Simulation summary

PBE+D3(BJ) predicts that SnPtS4 [P2/m] has a bulk modulus of 45 GPa.

PET-MAD-S 1.6 (machine-learned potential) gives Sn2GeSeTe2 [P3m1] a bulk modulus of 28 GPa.